Task: estimate the PET-OMat-S (machine-learned potential) result for the Ta2W (001) surface (I4/mmm, tetragonal) (4.9 Å film).
Answer: surface energy 2.69 J/m2

Task: estimate the rev-vdW-DF2 result for selenium at the boron position in Ir3NiB3 (R-3, rhombohedral) (16.7% Se).
Answer: density of states within about 0.4 eV of the Fermi level 0.379 states/eV per atom

Task: estimate the PET-OMat-S (machine-learned potential) result for a neutral vacancy on the rhodium sublattice (site 2 of 4) in Ca2ScRh7P3 (I-4m2, tetragonal) (26-atom cell, from the pure elements).
Answer: formation energy 1.11 eV

Q: What does hybrid DFT (HSE06) give for the neutral lutetium self-interstitial in Fr3LuF6 (I4/m, tetragonal) (30-atom cell) (remark: doubtful)?
A: The net spin moment of the cell is 0.259 μB and the largest spin moment on one atom is 0.015 μB.